When boron-doped diamond (Fd-3m, 3.12% of C sites substituted, 5.5×10²¹ cm⁻³) (periodic charge-neutral doping, pristine r2SCAN lattice constants, SOC not included) is calculated with TASK on r2SCAN geometries (remark: not checked against measurements), the p/NA is 1.